Computed values

When Rb₂In₄IClBr₄ (Cmmm) is calculated with PET-MAD-S 1.6 (machine-learned potential) (remark: doubtful: the cell and its end members may not have kept one structure), the mixing energy relative to RbIn₂ClBr₂ and RbIn₂IBr₂ in the I4/mmm structure is 7.028 meV per atom.